Simulation summary

compound & symmetry & functional & phonon thermal conductivity at T = 300 K (Slack model) [W/(m·K)] \\
\hline
AuBi$_{2}$GeSe$_{5}$ & P2/m, #10 & Slack's formula on r2SCAN+rVV10's elastic constants & 1.2 \\
AsH$_{2}$K & C2, #5 & Slack's formula on r2SCAN's elastic constants & 1.6 \\
ThCO4 & I41/amd & Slack's formula on r2SCAN's elastic constants & 2.0 \\
C$_{2}$CsInO$_{6}$ & R-3c, #167 & Slack's formula on r2SCAN's elastic constants & 0.8 \\
F$_{4}$N$_{2}$SrTh$_{2}$ & I4/mmm, #139 & Slack's formula on r2SCAN+rVV10's elastic constants & 6.4 \\
potassium uranate & Pbam, #55 & Slack's formula on r2SCAN's elastic constants & 2.1 \\
Ba$_{4}$Br$_{6}$O$_{2}$ & P6$_{3}$mc, #186 & Slack's formula on r2SCAN+rVV10's elastic constants & 0.3 \\